LaCu2 on top of Ge(110) was studied in r2SCAN with HSE06 band edges (remark: this method failed its lab check), where its electron barrier equals 0.56 eV and its hole barrier equals 0.09 eV.
NiSi2 on top of Si(111), with segregated Se was studied in r2SCAN with HSE06 band edges (remark: this method failed its lab check), where its electron barrier equals 0.28 eV and its hole barrier equals 0.83 eV.
Within r2SCAN+rVV10, cubic ScPd3(110) on hexagonal Si3N4(10-10) (remark: this method failed a lab check: work of separation) is found to have a work of separation of 3.08 J/m².
monoclinic HfZrO4(102) on cubic Ag(111) was studied in r2SCAN+rVV10 (remark: this method missed its lab check), where its electronic permittivity of the film along the normal equals 4.87.
Within r2SCAN+rVV10, Cm ScAl3N4(010) on P-6m2 WN(0001), which rearranged (remark: an idealized interface; this method failed its lab check) is found to have an inverse interface capacitance with frozen ions of -0.9 m²/F and an added equivalent oxide thickness with frozen ions of -0.3 Å.
Within r2SCAN+rVV10, cubic NiSi2(110) on cubic NbRh3(110) is found to have a work of separation of 4.43 J/m², a shortest distance across of 2.31 Å and a contact potential of 0.44 eV.
Within r2SCAN+rVV10 with HSE06 band edges, the tetragonal ZnP2(001)/trigonal SiO2(01-11) heterointerface is found to have a valence offset (film less substrate) of 3.29 eV and a conduction offset (film less substrate) of -2.45 eV.
Ag3In on GaN(0001) was studied in r2SCAN, where its interface energy equals 1.20 J/m².
Within r2SCAN, Sb in place of Si at the interface of Ti5Si3(10-11) on Si(001) (1.69×10¹⁴ per cm²) (remark: an idealized interface; this method failed its lab check) is found to have a shift of the electron barrier (doped less clean) of -0.02 eV.
cubic HfW2(100) on tetragonal ZnAl2Te4(100) was studied in r2SCAN+rVV10, where its shortest distance across equals 2.53 Å and its interface dipole equals -1.43 eV.
Within a dielectric-dependent hybrid with spin–orbit coupling, a KTaO3/SrTiO3 heterostructure, pseudomorphic on Ca0.5Pb0.5TiO3(001) (remark: this method failed a lab check: barrier for electrons) is found to have an electron barrier from the first layer into the second of 0.165 eV.
Within r2SCAN+rVV10, Pm-3m Ti3AlC(100) on P63/mmc MoTe2(0001) (remark: this method failed a lab check: work of separation) is found to have a work of separation of 1.03 J/m².